First-principles data

Compound  Case  Functional  Remark  Result
(0001) face of bare cobalt  ordered monolayer of the carboxylic acid C13H26O2 (R-COOH → RCOO* + ½ H2, R = dodecyl), Γ = 5.44 molecules nm⁻², 2/cell  optB88-vdW on rev-vdW-DF2 geometries  not checked against measurements  reaction energy per molecule relative to the uncoated surface and gas-phase molecules (negative = favorable) -2.47 eV
(111) face of bare copper  ordered monolayer of the carboxylic acid C11H5F17O2 (R-COOH → RCOO* + ½ H2, R = 1H,1H,2H,2H-perfluorodecyl), Γ = 3.04 molecules nm⁻², 1/cell  BEEF-vdW on rev-vdW-DF2 geometries  not checked against measurements  reaction energy per molecule relative to the uncoated surface and gas-phase molecules (negative = favorable) -1.25 eV; work function of the bare surface 4.98 eV
bare Mo(110)  ordered monolayer of the thiol C2H6S (R-SH → RS* + ½ H2, R = ethyl), 3.58 molecules per nm², 1 per cell  r2SCAN+rVV10 on rev-vdW-DF2 geometries  not checked against measurements  reaction energy per molecule relative to the uncoated surface and gas-phase molecules (negative = favorable) -2.80 eV; work function of the bare surface 4.76 eV
bare monoclinic HfO2(-111) substrate  ordered monolayer of the phosphonic acid C4H11O3P (R-PO(OH)2 → RPO3H* + H*, R = butyl, H* on a surface anion), Γ = 2.29 molecules nm⁻², 1/cell  optB88-vdW on rev-vdW-DF2 geometries  not checked against measurements; protons moved, so the layer isn't quite the equation's product  reaction energy per molecule relative to the uncoated surface and gas-phase molecules (negative = favorable) -4.10 eV
(0001) face of bare ruthenium  ordered monolayer of the phosphonic acid C11H26NO3P (R-PO(OH)2 → RPO3H* + ½ H2, R = 11-aminoundecyl), Γ = 3.97 molecules nm⁻², 1/cell  r2SCAN+rVV10 on rev-vdW-DF2 geometries  not checked against measurements  reaction energy per molecule relative to the uncoated surface and gas-phase molecules (negative = favorable) -3.30 eV; work function of the bare surface 5.17 eV
bare (101) surface of anatase TiO2  ordered monolayer of the carboxylic acid C12H24O2 (R-COOH → RCOO* + H*, R = undecyl, H* on a surface anion), Γ = 5.17 molecules nm⁻², 2/cell  rev-vdW-DF2  not checked against measurements  reaction energy per molecule relative to the uncoated surface and gas-phase molecules (negative = favorable) -2.07 eV; grafting energy per unit area from the vapour onto the ungrafted surface (negative = favourable) -10.7 eV/nm²
bare (0001) surface of α-Al2O3  ordered monolayer of the amine C18H39N (R-NH2 → RNH2*, R = octadecyl), Γ = 5.11 molecules nm⁻², 1/cell  r2SCAN+rVV10 on rev-vdW-DF2 geometries  not checked against measurements  reaction energy per molecule relative to the uncoated surface and gas-phase molecules (negative = favorable) -2.90 eV
bare monoclinic WO3(001) substrate  ordered monolayer of the phosphonic acid C11H25O4P (R-PO(OH)2 → RPO3H* + H*, R = 11-hydroxyundecyl, H* on a surface anion), Γ = 1.84 molecules nm⁻², 1/cell  r2SCAN+rVV10 on rev-vdW-DF2 geometries  not checked against measurements; protons moved, so the layer isn't quite the equation's product  reaction energy per molecule relative to the uncoated surface and gas-phase molecules (negative = favorable) -2.95 eV